DFT results

## Na3BiCl6 (C2)
r²SCAN shifted to the HSE06 gap + spin-orbit coupling results
n(0): 1.82
clamped-ion dielectric permittivity ε(∞): 3.32
refractive index at a wavelength of 589 nm: 1.89
long-wavelength Δn: 0.032
double refraction for 589 nm light: 0.035
Abbe number (ν_d): 16

## EuY2TaO7 (Cmcm)
HSE results
calculated E_gap: 3.15 eV

## Ca3SbP (Cm)
r²SCAN+rVV10 results
Sb 5s PDOS per atom integrated over occupied states: 1.8
normalized first moment of the occupied Sb 5s projected density of states about the VBM: -8.31 eV
Sb 5p PDOS per atom integrated over occupied states: 5.0
normalized first moment of the occupied Sb 5p projected density of states about the VBM: -1.39 eV
P 3p PDOS per atom integrated over occupied states: 5.0
normalized first moment of the occupied P 3p projected density of states about the VBM: -1.60 eV

## AuInAs2 (gold indium arsenide) (C2/m, #12)
r²SCAN results
single-crystal elastic constant C46: -8.8 GPa

## Ni2PtAu (P4/mmm)
r²SCAN results
Ni local moment: 0.85 μ_B
Pt local moment: 0.40 μ_B

## Ta2O5 (Cmcm)
r²SCAN results
energy separation between the two highest valence bands: 0.36 eV

## MnNa3Sb2Se6 (C2/m, #12)
r²SCAN results
Mn 3d PDOS per atom integrated over occupied states: 5.3
occupied Mn 3d band centre relative to E_F: -2.85 eV
Sb 5s PDOS per atom integrated over occupied states: 1.9
occupied Sb 5s band centre relative to E_F: -8.45 eV
Sb 5p PDOS per atom integrated over occupied states: 2.4
Se 4p PDOS per atom integrated over occupied states: 4.8

## HfTiI6 (C2/m)
HSE results
calculated E_gap: 1.70 eV

## RbNa2AgO2 (rubidium sodium silver oxide) (Pnnm, #58)
r²SCAN + spin-orbit coupling results
VB spin splitting: 0.00 meV
valence-band linear Rashba/Dresselhaus spin-splitting coefficient: 0.00 eV Å
conduction band spin-splitting energy: 0.00 meV
conduction band spin splitting parameter α_c: 0.00 eV Å

## LaFe2SnO6 (lanthanum iron tin oxide) (P1, #1)
HSE results
calculated minimum vertical gap between the valence and conduction bands: 2.56 eV
calculated E_g (with SOC): 1.74 eV

## Cs2RbInCl4 (P2/m)
r²SCAN+rVV10 results
volume per atom: 37.1 Å^3/atom

## Sc6Ru5Zn intermetallic (Immm, #71)
r²SCAN results
nearest-neighbour bond length d(Sc–Ru): 2.74 Å
nearest-neighbour bond length d(Sc–Zn): 2.83 Å

## Zr6In2S (zirconium indium sulfide) (Fm-3m, #225)
r²SCAN + spin-orbit coupling results
VB spin splitting: 0.00 meV
valence-band linear Rashba/Dresselhaus spin-splitting coefficient: 0.00 eV Å
conduction band spin-splitting energy: 0.00 meV
conduction band spin splitting parameter α_c: 0.00 eV Å

## Si2C2H3Cl5 (P-1, #2)
r²SCAN+rVV10 results
CBM effective mass: 1.10 m₀

## CuGaTeS (Cc)
r²SCAN results
single-crystal elastic constant C46: -0.6 GPa

## Ca2BiF (calcium bismuth fluoride) (P21/c, #14)
r²SCAN+rVV10 results
single-crystal elastic constant C44: 25.6 GPa
single-crystal elastic constant C55: 18.1 GPa
single-crystal elastic constant C66: 27.6 GPa
single-crystal elastic constant C15: 9.6 GPa
single-crystal elastic constant C25: 2.2 GPa
single-crystal elastic constant C35: -3.6 GPa

## Nb9Pt4Ga intermetallic (I4/mcm, #140)
r²SCAN results
Nb 4d PDOS per atom integrated over occupied states: 4.2
occupied Nb 4d band centre relative to E_F: -2.19 eV
Pt 5d PDOS per atom integrated over occupied states: 8.7
occupied Pt 5d band centre relative to E_F: -4.44 eV
Ga 4s PDOS per atom integrated over occupied states: 1.0
occupied Ga 4s band centre relative to E_F: -7.13 eV

## FeZn2TeO6 (P1, #1)
r²SCAN+U results
Zn 3d PDOS per atom integrated over occupied states: 9.9
normalized first moment of the occupied Zn 3d projected density of states about the VBM: -5.80 eV
Fe 3d PDOS per atom integrated over occupied states: 6.2
normalized first moment of the occupied Fe 3d projected density of states about the VBM: -3.35 eV
Te 5s PDOS per atom integrated over occupied states: 0.7
normalized first moment of the occupied Te 5s projected density of states about the VBM: -11.28 eV

## PdPt2Sn4 intermetallic (R-3m, #166)
r²SCAN results
Sn 5p PDOS per atom integrated over occupied states: 2.5
occupied Sn 5p band centre relative to E_F: -3.73 eV

## Ag3Pd3IrO8 (C2/m)
HSE results
calculated E_gap: 0.84 eV

## Rh3InPbS2 (rhodium indium lead sulfide) (R-3m, #166)
r²SCAN results
bulk modulus K: 105 GPa

## Y2IrCu (Fm-3m), 193Ir Mössbauer spectrum
r²SCAN results
Ir isomer shift relative to Ir metal: 2.05 mm/s
Ir quadrupole splitting: 0.00 mm/s

## Mn5Pt6Al intermetallic (Cmmm, #65)
r²SCAN results
Mn 3d PDOS per atom integrated over occupied states: 5.5
occupied Mn 3d band centre relative to E_F: -3.11 eV
Pt 5d PDOS per atom integrated over occupied states: 9.1
occupied Pt 5d band centre relative to E_F: -3.77 eV
Al 3p PDOS per atom integrated over occupied states: 2.4
occupied Al 3p band centre relative to E_F: -4.60 eV

## K4Au7Ge2 (potassium gold germanide) (R-3m, #166)
r²SCAN results
interband contribution to ε_2 at 3 eV: 9.6
interband contribution to ε_2 at 5 eV: 3.4

## Sm3Os4Ge13 (samarium osmium germanide) (Pm-3n, #223)
r²SCAN results
average Sm Bader charge: 1.62 e
average Os Bader charge: -0.96 e
average Ge Bader charge: -0.08 e

## ZnIn2SeS3 (P2/m)
r²SCAN+rVV10 results
bulk modulus K: 45 GPa

## Tl2NiMn2O6 (R-3)
r²SCAN+U+rVV10 shifted to the HSE06 gap results
ordinary-ray index of refraction at a wavelength of 589 nm: 2.76
index of refraction for c-polarized light (589 nm): 2.65

## Ca2SnBi5 (Cmmm)
r²SCAN+rVV10 results
remark: metallic, and in good metals electrons carry most of the heat
B/G: 5.65
longitudinal sound velocity: 2.68 km s⁻¹
shear wave velocity: 1.02 km s⁻¹
Debye-averaged speed of sound: 1.15 km s⁻¹
θ_D: 111 K
minimal lattice thermal conductivity (k_min): 0.27 W/m·K

## VRuAu (P4/nmm)
r²SCAN results
ħω_p (intraband, unscreened): 4.68 eV
minimum unscreened ħω_p over polarizations: 3.20 eV
first (lowest) plasmon energy: 11.30 eV
solar absorptivity of the opaque material: 34 %
VLT (10 nm film): 11 %
hyperbolic spectral bandwidth Δ(ħω): 0.00 eV

## C11H8IN3O2 (P-1)
r²SCAN+rVV10 results
average C Bader charge: 0.31 e
average H Bader charge: 0.23 e
average O Bader charge: -1.24 e
average N Bader charge: -0.99 e
average I Bader charge: 0.21 e

## Ag3Sn intermetallic (Cmcm, #63)
r²SCAN results
average Ag Bader charge: -0.08 e
average Sn Bader charge: 0.25 e

## Sc6Ni5Pd intermetallic (Cmmm, #65)
r²SCAN results
average atomic basin volume of scandium from Bader analysis: 10.9 Å^3
average atomic basin volume of nickel from Bader analysis: 20.5 Å^3
average atomic basin volume of palladium from Bader analysis: 24.1 Å^3